La$_2$Mn$_2$O$_9$Sn [C2/m, no. 12]
functional: r²SCAN
net magnetic moment: 0.4 μB/atom

Ga3AlO6 [Cm], -3.6% uniaxial strain along [010]
functional: GGA-PBE
energy relative to the unstrained cell: 12.64 meV/atom
uniaxial stress, positive in tension: -10.64 GPa

SnSiO4 [I41md], +2.4% biaxial strain in the (001) plane
functional: GGA-PBEsol
volume: 10 Å³/atom

CaGe$_2$ (calcium digermanide) [I4/mmm, no. 139]
functional: PET-OMat-S (machine-learned potential)
elastic Debye temperature: 186.3 K

TiAl (titanium monoaluminide) [P$\bar{6}$m2, no. 187], biaxially strained by -2% in the (0001) plane
functional: MACE-MPA-0 (machine-learned potential)
volume: 16 Å³/atom

PbZnSSe [P3m1]
functional: GGA-PBE
volume: 29 Å³/atom

CoRuAl2 [P4/mmm], -3% uniaxial strain along [001]
functional: GGA-PBEsol
mean transverse strain: 0.950 %

ordered Al$_{1.5}$Ga$_{0.5}$O$_3$ [R32, no. 155]
functional: GGA-PBEsol
energy relative to the R3 order: 1.841 meV/atom